compound	symmetry	method	cell volume per atom [A^3/atom]
Sr6PtBi2	P-62m	r2SCAN+rVV10	35.9
K₁₄In₄O₁₃	#14	DFT-r2SCAN	20.6
La₂Au₂SnGe	#156	DFT-r2SCAN	25.3
Ba4As2O	Cmce	r2SCAN+rVV10	32.5
KLiSnAs2	C2/m	r2SCAN+rVV10	27.6
MnRhAs₂	#164	DFT-r2SCAN	17.1
NiCu₄Zn₁₅	#123	DFT-r2SCAN	13.0
LiMg2AtO6	R3	DFT-r2SCAN	11.3